{"formula": "ordered W₀.₂₅Mo₀.₇₅Te₀.₇₅S₀.₅Se₀.₇₅", "sg": "Pm", "xc": "rev-vdW-DF2", "ΔHf [eV per atom]": -0.55}
{"formula": "ordered Cs₀.₇₅K₀.₂₅Cl", "sg": "Pm-3m", "xc": "PBE", "ΔHf [eV per atom]": -1.99}
{"formula": "ScVGe₂", "sg": "Pmn2₁", "xc": "PBE", "ΔHf [eV per atom]": -0.45}
{"formula": "Sc2In3AlN6", "sg": "P3m1", "xc": "PBEsol", "ΔHf [eV per atom]": -0.79}
{"formula": "Nb₂WVO₈", "sg": "Cmm2", "xc": "revPBE", "remark": "not the ground state; doubtful: it includes the strain energy of another functional's geometry", "ΔHf [eV per atom]": -2.26}
{"formula": "zinc metagermanate (ZnGeO₃)", "sg": "C2/c", "xc": "MACE-MPA-0 (machine-learned potential)", "ΔHf [eV per atom]": -1.71}
{"formula": "ordered HfSi₀.₅Ge₀.₅O₄", "sg": "Immm", "xc": "PBE", "remark": "doubtful: it includes the strain energy of another functional's geometry", "ΔHf [eV per atom]": -2.71}
{"formula": "WC-type molybdenum phosphide", "xc": "PBE", "ΔHf [eV per atom]": -0.68}
{"formula": "MgZn₂O₃", "sg": "Imm2", "xc": "PBE", "ΔHf [eV per atom]": -1.81}
{"formula": "W3Mo2Ru", "sg": "Amm2", "xc": "MACE-MPA-0 (machine-learned potential)", "ΔHf [eV per atom]": 0.11}
{"formula": "ScGaO3", "sg": "Cm", "xc": "PBE", "remark": "doubtful: it includes the strain energy of another functional's geometry", "ΔHf [eV per atom]": -2.65}
{"formula": "BaCa₂As₂", "sg": "Cmc2₁", "xc": "PBEsol", "ΔHf [eV per atom]": -1.15}
{"formula": "Hf₃C₂N", "sg": "C2/m", "xc": "PBEsol", "ΔHf [eV per atom]": -1.41}
{"formula": "Sc₃Ga₅BAl₃N₁₂", "sg": "P31m", "xc": "LDA", "ΔHf [eV per atom]": -1.25}
{"formula": "AgCu₂Sn₂", "sg": "C2/m", "xc": "PET-OMAD-S (machine-learned potential)", "ΔHf [eV per atom]": 0.05}
{"formula": "Ti3NbN4", "sg": "Cmmm", "xc": "LDA", "remark": "doubtful: it includes the strain energy of another functional's geometry", "ΔHf [eV per atom]": -1.99}
{"formula": "BiSbSe₃", "sg": "R3m", "case": "ultrathin sheet, number of layers: 1", "xc": "r2SCAN", "remark": "doubtful: it includes the strain energy of another functional's geometry", "ΔHf [eV per atom]": -0.33}
{"formula": "Si2GeO6", "sg": "C222", "xc": "revPBE", "remark": "doubtful: it includes the strain energy of another functional's geometry", "ΔHf [eV per atom]": -2.23}
{"formula": "BiAsSb₂Se₃Te₃", "sg": "Pm", "xc": "PBE+D3(BJ)", "ΔHf [eV per atom]": -0.20}
{"formula": "SnSi7Ge3C5", "sg": "Cm", "xc": "PBE", "ΔHf [eV per atom]": 0.46}
{"formula": "TaNb₂C₃", "sg": "Immm", "xc": "SevenNet-l3i5 (machine-learned potential)", "ΔHf [eV per atom]": -0.57}
{"formula": "Cu3Au-type Ag₃Au", "xc": "PBEsol", "ΔHf [eV per atom]": -0.04}
{"formula": "ordered Ba₀.₇₅Ca₀.₂₅ZrO₃", "sg": "P-42m", "xc": "r2SCAN", "ΔHf [eV per atom]": -3.61}
{"formula": "MgHg₂", "sg": "I4/mmm", "observed": "formation enthalpy -60.5 kJ/mol (298 K, Knudsen effusion mass spectrometry)", "xc": "MACE-MPA-0 (machine-learned potential)", "ΔHf [eV per atom]": -0.12}